As1 Ga1, S–Ga defect pair (S_As–Ga_As), charge +1, spin 1, about Cs symmetry, nucleus: As with 4 Ga at 2.45 to 2.49 Å, 3.94 Å from the atom with the most spin, mean of 2 alike / DFT-HSE06 (remark: the ground state is unsure; the isotropic part lacks core polarization; in a test radical the isotropic part was over 25% off the all-electron value) / principal ⁷⁵As hyperfine value (smallest in size) 8.52 MHz / principal ⁷⁵As hyperfine value (middle in size) 9.78 MHz / principal ⁷⁵As hyperfine value (largest in size) 46.1 MHz